Relaxed structures from a DFT study of F on O's site next to Ge on La's site in La2O3 (P-3m1); on the O site with 6 La at 2.73 Å

They can include metastable forms, forms that only their symmetry keeps from distorting, and reference structures, such as a clean host or a free molecule. Many lattices were held, and may come from another functional. Learned potentials proposed many of the starting structures, and made any amorphous part.

A supercell with the defect (1 F, 1 Ge, 47 La and 71 O atoms, charge +2), relaxed in r2SCAN:
120
Lattice="0 13.6321 0 11.8057 -6.816 0 0 -6.816 -12.254" pbc="T T T"
F 1.967 -3.129 -12.177
O 4.274 -6.944 -12.12
O 11.467 -0.129 -12.121
La 11.75 -11.442 -10.771
La 9.877 -7.963 -10.764
La 3.991 -4.627 -10.772
La 11.773 -4.486 -10.757
La 5.864 -1.147 -10.763
La 3.968 2.331 -10.757
La 1.967 5.717 -10.814
La 5.941 -7.955 -10.715
La 7.877 -4.568 -10.735
La 1.967 -1.057 -10.714
La 9.799 -1.14 -10.716
La 7.864 2.248 -10.734
O 1.967 -5.649 -10.177
O 7.952 -9.134 -10.099
O 9.85 -5.685 -10.118
O 0.028 -2.317 -10.12
O 3.907 -2.317 -10.122
O 7.787 -2.317 -10.098
O 5.891 1.132 -10.118
O 1.967 1.221 -10.144
O 0.013 4.55 -10.067
O 3.921 4.55 -10.068
O 5.94 -5.658 -10.013
O 9.801 1.158 -10.012
O 11.804 -11.4 -8.304
O 9.864 -7.955 -8.331
O 3.937 -4.584 -8.304
O 7.887 -4.543 -8.262
O 11.796 -4.526 -8.3
O 1.968 -1.089 -8.3
O 5.876 -1.139 -8.331
O 3.944 2.29 -8.3
O 7.854 2.273 -8.262
O 1.967 5.724 -8.346
O 5.948 -7.957 -8.227
O 9.793 -1.142 -8.227
La 11.804 -9.123 -7.69
La 9.841 -5.697 -7.659
La 3.937 -2.307 -7.69
La 5.9 1.12 -7.659
La 1.967 1.183 -7.697
La 0.011 4.586 -7.67
La 3.924 4.587 -7.67
La 5.913 -5.672 -7.601
La 7.823 -2.28 -7.635
La 9.828 1.143 -7.601
La 7.918 4.536 -7.634
La 1.967 7.948 -7.65
O 7.963 -6.799 -6.071
O 9.885 -3.456 -6.067
O 5.838 -3.364 -6.126
O 1.967 -3.345 -6.135
O 0 0.026 -6.123
O 3.936 0.029 -6.123
O 7.777 0.016 -6.072
O 1.966 3.438 -6.146
O 5.858 3.36 -6.066
O 9.902 3.451 -6.126
O 0.033 6.775 -6.09
O 3.902 6.774 -6.09
La 11.757 -4.507 -4.779
La 1.968 -1.161 -4.798
La 3.984 2.309 -4.778
La 9.857 -7.942 -4.614
La 7.915 -4.564 -4.581
La 3.938 -4.512 -4.576
La 5.884 -1.126 -4.614
La 9.839 -1.14 -4.614
La 7.826 2.253 -4.582
La 11.803 2.304 -4.577
La 1.968 5.686 -4.608
La 5.903 5.676 -4.614
O 1.968 1.155 -4.07
O 7.874 -2.283 -3.97
O 9.837 1.143 -3.964
O 7.867 4.534 -3.97
O 5.904 7.959 -3.963
O 9.939 -5.631 -3.876
O 11.789 -2.34 -3.9
O 0.1 -2.215 -3.894
O 3.835 -2.216 -3.895
O 5.802 1.185 -3.876
O 3.95 4.476 -3.9
O 1.968 7.971 -3.937
Ge 1.968 1.164 -2.26
O 7.894 -4.561 -2.151
O 5.923 -1.157 -2.215
O 9.848 -1.141 -2.168
O 7.847 2.256 -2.151
O 1.968 5.677 -2.174
O 5.892 5.676 -2.169
O 9.819 5.659 -2.215
O 11.799 2.31 -2.134
O 3.942 9.127 -2.134
O 1.968 -0.588 -1.97
O 0.463 2.062 -1.965
O 3.473 2.062 -1.965
La 9.888 -5.728 -1.463
La 7.867 -2.282 -1.523
La 11.796 -2.253 -1.515
La 3.944 -2.191 -1.47
La 5.854 1.088 -1.463
La 9.828 1.148 -1.511
La 7.874 4.535 -1.524
La 3.946 4.563 -1.514
La 11.797 4.626 -1.471
La 1.968 7.968 -1.512
La 5.913 7.963 -1.511
O 9.977 -3.486 -0.098
O 5.765 3.329 -0.098
O 1.968 10.416 -0.093
O 5.885 -3.381 -0.005
O 7.839 0.004 -0.016
O 9.855 3.435 -0.004
O 0.017 6.746 -0.036
O 3.917 6.747 -0.038
O 7.902 6.818 -0.015
